Computed values

Q: What does r2SCAN ΔSCF on r2SCAN+rVV10 geometries give for a C atom (in CH3; bonded to 3 H, and to O of the surface) of reacted AlMe2(OiPr) (split into C4H10AlO (on Cu and O) and CH3 (on O)) on bare Cu2O (111) substrate (adsorbate coverage of 0.81 per nm²) (remark: not checked against measurements; another termination may be more stable; the surface is metastable, as it has a lower form; includes a rearrangement of the slab; other products may be lower)?
A: The initial-state part of the C 1s shift (relative to C bonded to 3 H and Al in gaseous AlMe2(OiPr)) is 2.96 eV.

Q: What does r2SCAN ΔSCF on r2SCAN+rVV10 geometries give for a C atom (in C4H12NSi; bonded to 2 H, N and C; one of 2 alike) of the adsorbed product of the step N-H* + SiH2(NEt2)2 → N-SiH2(NEt2)* + HNEt2 on NH-terminated TiN(111) (1 ML of NH on the sites of the next N layer) (adsorbate coverage of 1.08 per nm²) (remark: not checked against measurements; an idealized termination; the product may have lower forms)?
A: The initial-state part of the C 1s shift (relative to C bonded to 2 H, N and C in gaseous SiH2(NEt2)2, after adding the adsorbate-free surface's work function) is -0.33 eV.

Q: What does PBEsol ΔSCF on HSE06 geometries give for an added C atom (bonded to 1 C at 1.37 Å and 2 Si at 1.77 to 1.79 Å; 6.8 Å into the 4H-SiC from the interface at the Si face (0001) of 4H-SiC) at interstitial C (charge 0; spin moment 2 μB; 6.8 Å into the 4H-SiC from the interface at the Si face (0001) of 4H-SiC) in a stack of SiO2 on the (0001) and (000-1) surfaces of 4H-SiC (remark: atoms' shifts narrowly missed their lab check; one small model of the interface)?
A: The initial-state part of the C 1s shift (relative to the mean line inside the 4H-SiC without the defect) is -0.40 eV and the final-state (screening) part of the C 1s shift (relative to the mean line inside the 4H-SiC without the defect) is -0.07 eV.

Task: estimate the r2SCAN ΔSCF on r2SCAN+rVV10 geometries result for a C atom (bonded to 3 H and C; one of 3 alike) of intact adsorbed tBuCOOH on (0001) face of ruthenium with 25% of its hcp hollows filled by oxygen in a 2×2 superstructure (adsorbate coverage of 0.99 per nm²) (remark: not checked against measurements).
Answer: initial-state part of the C 1s shift (relative to C bonded to 3 H and C in gaseous tBuCOOH, a mean over 3 such atoms, after adding the adsorbate-free surface's work function) 0.89 eV

Q: What does r2SCAN ΔSCF on r2SCAN+rVV10 geometries give for a C atom (bonded to 3 H and C; one of 4 alike) of intact adsorbed Zr(NEtMe)4 on pristine Mo(110) (adsorbate coverage of 0.65 per nm²) (remark: not checked against measurements)?
A: The initial-state part of the C 1s shift (relative to C bonded to 3 H and C in gaseous Zr(NEtMe)4, after adding the adsorbate-free surface's work function) is 1.69 eV.

Q: What does r2SCAN ΔSCF on r2SCAN+rVV10 geometries give for a C atom (bonded to H and 2 C; one of 2 alike) of intact adsorbed benzotriazole on bare Si(100), with buckled dimers (p(2×2)) (coverage 0.85 per nm²) (remark: not checked against measurements)?
A: The initial-state part of the C 1s shift (relative to C bonded to H and 2 C in gaseous benzotriazole, a mean over 2 such atoms) is 1.29 eV.

Q: What does r2SCAN ΔSCF on r2SCAN+rVV10 geometries give for a C atom (bonded to H and 2 C; one of 4 alike) of intact adsorbed benzotriazole on bare (100)-oriented germanium surface with asymmetric dimers in a primitive (2×2) pattern (adsorbate coverage of 0.78 per nm²) (remark: not checked against measurements)?
A: The initial-state part of the C 1s shift (relative to C bonded to H and 2 C in gaseous benzotriazole, a mean over 4 such atoms) is 1.40 eV.

Q: What does r2SCAN ΔSCF on r2SCAN+rVV10 geometries give for a C atom (in C11H10Co2O5; bonded to O and Co, and to Hf of the surface) of the adsorbed product of the step CCTBA → CO* + C11H10Co2O5* (CCTBA dissociates at its Co-C bond) on clean monoclinic HfO2(-111) slab (adsorbate coverage of 0.76 per nm²) (remark: not checked against measurements; the product may have lower forms)?
A: The initial-state part of the C 1s shift (relative to C bonded to O and Co in gaseous CCTBA, a mean over 6 such atoms) is 0.29 eV.